DFT results

* α-Al2O3 in R-3c, Sc on the Al site (Sc_{Al}), uncharged: HSE06 hybrid DFT nearest-neighbor Sc–O distance (3 O atoms) 1.97 angstrom, Sc–O stretching force constant for the 3 nearest O neighbors 11.2 eV/Å², distance from Sc to each of its 4th through 6th closest O neighbors 2.12 angstrom, Sc–O stretching force constant for the 4th to 6th nearest O atoms 3.9 eV/Å²